Simulation summary

Adsorbed atomic I on the (0001) surface of Ru (P63/mmc) (unreconstructed, with the A step (close-packed, with a square microfacet), on the vicinal (01-19) surface with terraces 10.5 Å wide on average, between A and B steps in turn, one I per 8.1 Å of step, with I in the terrace's middle, in an fcc hollow, bonded to 3 Ru of the terrace) was studied in DFT (PBEsol) (remark: converged only to about 0.04 eV), where its WF shift vs. the pristine surface equals -0.19 eV.